formula  case  theory  remark  result
bare Cu(111) surface  reaction C2H5S2* → C2H4S + SH* at a full inhibitor layer of 1,2-ethanedithiol (bound by ethanedithiol → C2H5S2* + ½ H2; 6.1 per nm²), 1.48 nm² cell  transition-state theory on rev-vdW-DF2//r2SCAN+rVV10  r2SCAN+rVV10 missed its lab check on layers' densities and losses; its electronic state is in doubt; with estimated vibrations  log10(net TOF / s⁻¹) at 150 °C, without competing reactions -7.8; log10(net TOF / s⁻¹) at 250 °C, without competing reactions -3.8; log10(net TOF / s⁻¹) at 350 °C, without competing reactions -1.1; log10(net TOF / s⁻¹) at 450 °C, without competing reactions 0.9
a-Al₂O₃ with a surface OH coverage of 7.2 per nm²  reaction O-H* + MoCl5 → O-MoCl4* + HCl at a full inhibitor layer of 1,2-ethanedithiol (bound by ethanedithiol + OH* → C2H5S2* + H2O; 2.7 per nm²), 1.11 nm² cell, gas at 10 Pa  transition-state theory on r2SCAN+rVV10  not checked against measurements; an unconfirmed saddle; one patch of a glass that a learned potential made; the separated products may be too high; the slab has a lower form; with estimated vibrations  log10(net TOF / s⁻¹) at 250 °C, without competing reactions -7.9; log10(net TOF / s⁻¹) at 400 °C, without competing reactions -6.7; log10(net TOF / s⁻¹) at 550 °C, without competing reactions -5.9
aminated m-HfO₂(001) with 3.8 bridging NH₂/nm² and 3.8 bridging OH/nm²  reaction Ru(EtCp)2 → Ru(EtCp)* + EtCp* (Ru(EtCp)2 = bis(ethylcyclopentadienyl)ruthenium), 1.06 nm² cell, gas at 10 Pa  transition-state theory on r2SCAN+rVV10  this method missed its lab check on sticking probabilities; a lower path may exist; crowded by its periodic images; the product can fall back, so it assumes a further step that takes 1 s; the slab has a lower form; with estimated vibrations  log10(net TOF / s⁻¹) at 150 °C, without competing reactions -36.5; log10(net TOF / s⁻¹) at 250 °C, without competing reactions -32.2; log10(net TOF / s⁻¹) at 350 °C, without competing reactions -29.2; log10(net TOF / s⁻¹) at 450 °C, without competing reactions -27.1
a-SiO₂ with a surface OH coverage of 4.1 per nm²  reaction [C6H5O3P]H* + MoO2Cl2 → [C6H5O3P]MoO2Cl* + HCl at a full inhibitor layer of phenylphosphonic acid (bound by PhPO3H2 + OH* → PC6H6O3* + H2O; 3.4 per nm²), less one molecule per cell,, 1.45 nm² cell, gas at 10 Pa  transition-state theory on HSE06-D3(BJ)//r2SCAN+rVV10  not checked against measurements; a chelated product may be lower; one patch of a glass that a learned potential made; the slab has a lower form; with estimated vibrations  log10(net TOF / s⁻¹) at 250 °C, without competing reactions 2.2; log10(net TOF / s⁻¹) at 400 °C, without competing reactions 2.1; log10(net TOF / s⁻¹) at 550 °C, without competing reactions 1.6
TiN(111), with a full layer of O in the places of the next N, and H on one O in three, carrying the product of Ru(chd)(CO)3 → Ru(chd)(CO)2* + CO  reaction Ru(chd)(CO)2* + H2 → RuH(CO)2(chd·H)* (and then RuC8H10O2 leaves to the gas), 0.93 nm² cell, gas at 10 Pa  transition-state theory on r2SCAN+rVV10  not checked against measurements; a higher saddle may lie on the way; an unconfirmed saddle; an upper limit; from a constrained structure, not a true saddle  log10(net TOF / s⁻¹) at 150 °C, without competing reactions -2.5; log10(net TOF / s⁻¹) at 250 °C, without competing reactions -1.3; log10(net TOF / s⁻¹) at 350 °C, without competing reactions -0.4; log10(net TOF / s⁻¹) at 450 °C, without competing reactions 0.2
0.50 ML O/Mo(110) in the (2×1) phase (3-fold hollow sites)  reaction [C6H6N]* + HfCl4 → Cl* + [C6H6N]HfCl3* at a full inhibitor layer of aniline (bound by aniline → C6H6N* + ½ H2; 3.9 per nm²), 1.82 nm² cell, gas at 10 Pa  transition-state theory on r2SCAN+rVV10  not checked against measurements; from a constrained structure, not a true saddle; the top may be a constrained point on the way into the layer; with estimated vibrations  log10(net TOF / s⁻¹) at 150 °C, without competing reactions -10.4; log10(net TOF / s⁻¹) at 250 °C, without competing reactions -8.5; log10(net TOF / s⁻¹) at 350 °C, without competing reactions -7.1
bare Ru(0001) surface  reaction HfCp2Me2 → Hf(C5H5)Me2* + C5H5* (HfCp2Me2 = bis(cyclopentadienyl)dimethylhafnium) at a full inhibitor layer of acetic acid (bound by AcOH → C2H3O2* + ½ H2; 7.6 per nm²), 1.57 nm² cell, gas at 10 Pa  transition-state theory on optB88-vdW//r2SCAN+rVV10  not checked against measurements; a structure isn't fully relaxed; a surface atom is drawn up, over an unknown barrier; from a constrained structure, not a true saddle; the final products' energy is unknown; the inhibitors move aside, over an unknown barrier; the top may be a constrained point on the way into the layer; with estimated vibrations  log10(net TOF / s⁻¹) at 150 °C, without competing reactions -72.8; log10(net TOF / s⁻¹) at 250 °C, without competing reactions -59.5; log10(net TOF / s⁻¹) at 350 °C, without competing reactions -50.5
W native oxide, modeled as a-WO₃ with 4.1 OH/nm²  reaction O-H* + MoO2Cl2 → O-MoO2Cl* + HCl at a full inhibitor layer of butylphosphonic acid (bound by BuPO3H2 + OH* → PC4H10O3* + H2O; 1.4 per nm²), less one molecule per cell,, 1.46 nm² cell, gas at 10 Pa  transition-state theory on ωB97M-V//r2SCAN+rVV10  not checked against measurements; a lower path may exist; from a constrained structure, not a true saddle; one patch of a glass that a learned potential made; the constraint may raise the top; with estimated vibrations  log10(net TOF / s⁻¹) at 250 °C, without competing reactions -0.8; log10(net TOF / s⁻¹) at 400 °C, without competing reactions -0.8; log10(net TOF / s⁻¹) at 550 °C, without competing reactions -0.8
Si₀.₅Ge₀.₅(100)-(2×1) with the dangling bond of each dimer atom saturated by one H  reaction Ge-H* + HfCp(NMe2)3 → Ge-Hf(C5H5)(NMe2)2* + HNMe2 (HfCp(NMe2)3 = (cyclopentadienyl)tris(dimethylamido)hafnium), 1.22 nm² cell, gas at 10 Pa  transition-state theory on rev-vdW-DF2//r2SCAN+rVV10  this method missed its lab check on sticking probabilities; one random arrangement of the alloy  log10(net TOF / s⁻¹) at 150 °C, without competing reactions 1.1; log10(net TOF / s⁻¹) at 250 °C, without competing reactions 0.4; log10(net TOF / s⁻¹) at 350 °C, without competing reactions 0.0; log10(net TOF / s⁻¹) at 450 °C, without competing reactions -0.3
amorphous Si3N4 with 4.3 F and 4.3 NH per nm²  reaction Ru(dmbd)(CO)3 → Ru(dmbd)(CO)2* + CO (Ru(dmbd)(CO)3 = tricarbonyl(2,3-dimethylbutadiene)ruthenium), 1.16 nm² cell, gas at 10 Pa  transition-state theory on r2SCAN+rVV10  this method missed its lab check on sticking probabilities; a higher saddle may lie on the way; an unconfirmed saddle; an upper limit; its edge-sharing tetrahedra may be unusually reactive; one patch of a glass that a learned potential made; the slab has a lower form  log10(net TOF / s⁻¹) at 150 °C, without competing reactions -13.0; log10(net TOF / s⁻¹) at 250 °C, without competing reactions -10.7; log10(net TOF / s⁻¹) at 350 °C, without competing reactions -9.0; log10(net TOF / s⁻¹) at 450 °C, without competing reactions -7.8
Si(100)-(2×1), with one NH2 and one H on each dimer, and every NH2 on the same side of the row  reaction [C4H9S]* + Hf(NMe2)4 → NMe2* + [C4H9S]Hf(NMe2)3 (Hf(NMe2)4 = tetrakis(dimethylamido)hafnium) at a full inhibitor layer of butanethiol (bound by BuSH + NH2* → C4H9S* + NH3; 3.4 per nm²), 1.18 nm² cell, gas at 10 Pa  transition-state theory on r2SCAN+rVV10  not checked against measurements; with estimated vibrations  log10(net TOF / s⁻¹) at 150 °C, without competing reactions -24.6; log10(net TOF / s⁻¹) at 250 °C, without competing reactions -20.9; log10(net TOF / s⁻¹) at 350 °C, without competing reactions -18.4
wurtzite CoO(0001) with 5.7 bridging OH per nm² (a model of cobalt's native oxide), carrying the product of O-H* + Mo(NtBu)2(NMe2)2 → O-Mo(NtBu)2(NMe2)* + HNMe2  reaction Mo(NtBu)2(NMe2)* + H2 → MoH(NtBu)(NHtBu)(NMe2)*, 1.40 nm² cell, gas at 10 Pa  transition-state theory on HSE06-D3(BJ)//r2SCAN+rVV10  not checked against measurements; the product can fall back, so it assumes a further step that takes 1 s; the reference surface relaxed to a lower form  log10(net TOF / s⁻¹) at 150 °C, without competing reactions -10.8; log10(net TOF / s⁻¹) at 250 °C, without competing reactions -10.2; log10(net TOF / s⁻¹) at 350 °C, without competing reactions -10.3; log10(net TOF / s⁻¹) at 450 °C, without competing reactions -10.4
0.50 ML O/W(110) in the (2×1) phase (3-fold hollow sites)  reaction [C2H6N]* + HfCl4 → Cl* + [C2H6N]HfCl3* at a full inhibitor layer of (dimethylamino)trimethylsilane (bound by SiMe3(NMe2) → SiC3H9* + C2H6N*; 1.2 per nm²), 1.70 nm² cell, gas at 10 Pa  transition-state theory on r2SCAN+rVV10  not checked against measurements; a higher saddle may lie on the way; an unconfirmed saddle; other bonds change too; the product can fall back, so it assumes a further step that takes 1 s; with estimated vibrations  log10(net TOF / s⁻¹) at 150 °C, without competing reactions -1.6; log10(net TOF / s⁻¹) at 250 °C, without competing reactions 1.0; log10(net TOF / s⁻¹) at 350 °C, without competing reactions 1.1
hydroxylated monoclinic ZrO₂ (1̄11) surface with a bridging OH density of 4.5 nm⁻²  reaction O-H* + Mo(cht)(CO)3 → O-Mo(CO)3(cht·H)* (Mo(cht)(CO)3 = tricarbonyl(cycloheptatriene)molybdenum), 1.33 nm² cell, gas at 10 Pa  transition-state theory on HSE06-D3(BJ)//r2SCAN+rVV10  r2SCAN+rVV10 missed its lab check on sticking probabilities; a lower, reacted state exists; includes a rearrangement of the surface; the product can fall back, so it assumes a further step that takes 1 s  log10(net TOF / s⁻¹) at 150 °C, without competing reactions -6.1; log10(net TOF / s⁻¹) at 250 °C, without competing reactions -7.8; log10(net TOF / s⁻¹) at 350 °C, without competing reactions -8.9; log10(net TOF / s⁻¹) at 450 °C, without competing reactions -9.7
a-Ta₂O₅ with a surface OH coverage of 4.7 per nm²  reaction O-[C5H13O2Si]* + MoCl5 → O-MoCl4* + [C5H13O2Si]Cl at a full inhibitor layer of trimethoxy(propyl)silane (bound by Si(nPr)(OMe)3 + H* → SiC5H13O2* + CH4O; 1.6 per nm²), 1.27 nm² cell, gas at 10 Pa  transition-state theory on HSE06-D3(BJ)//r2SCAN+rVV10  not checked against measurements; an unconfirmed saddle; one patch of a glass that a learned potential made; the slab has a lower form; with estimated vibrations  log10(net TOF / s⁻¹) at 250 °C, without competing reactions -4.5; log10(net TOF / s⁻¹) at 400 °C, without competing reactions -3.7; log10(net TOF / s⁻¹) at 550 °C, without competing reactions -3.1
bare Pt(111) surface  reaction Ru(tmm)(CO)3 → Ru(tmm)(CO)2* + CO* (Ru(tmm)(CO)3 = tricarbonyl(trimethylenemethane)ruthenium) at a full inhibitor layer of 3-hexyne (bound by hexyne → C6H9* + ½ H2; 3.0 per nm²), less one molecule per cell,, 1.67 nm² cell, gas at 10 Pa  transition-state theory on r2SCAN+rVV10  not checked against measurements; from a constrained structure, not a true saddle; the product can fall back, so it assumes a further step that takes 1 s; the top may be a constrained point on the way into the layer; with estimated vibrations  log10(net TOF / s⁻¹) at 150 °C, without competing reactions 2.6; log10(net TOF / s⁻¹) at 250 °C, without competing reactions 1.6; log10(net TOF / s⁻¹) at 350 °C, without competing reactions -0.4